thermal ALD of TiSi2 on Si/Ti-terminated C54-TiSi2(131) (axes a < b < c) from Ti(CH3)2Cp2, then SiH4, then H2, doses: 10 Pa for 2 s then 100 Pa for 10 s then 100 Pa for 10 s, with 5 s purges; a mean-field microkinetic model on rev-vdW-DF2 (worse than guessing on published processes) (remark: this model missed its lab check; the model has no sink for the precursor's carbon, so any that stays limits growth; saturation is unsure, as dense layers rebuild the surface; no growth of TiSi2, with solid SiC favoured; that may be false, as this functional puts deposition too far uphill); net areal density of Si atoms added per cycle at 100 °C 0.00 atoms/nm²; net areal density of Ti atoms added per cycle at 100 °C 0.00 atoms/nm²; net areal density of Si atoms added per cycle at 200 °C 0.00 atoms/nm²; net areal density of Ti atoms added per cycle at 200 °C 0.00 atoms/nm²; net areal density of Si atoms added per cycle at 300 °C 0.040 atoms/nm²; net areal density of Ti atoms added per cycle at 300 °C 0.020 atoms/nm²